## fluorite-type PtIn<sub>2</sub>
rVV10 results
density of electronic states g(E) within roughly 0.2 eV on either side of the Fermi level: 0.419 states/eV per atom
avg. Fermi velocity v<sub>F</sub>: 10.39 10⁵ m/s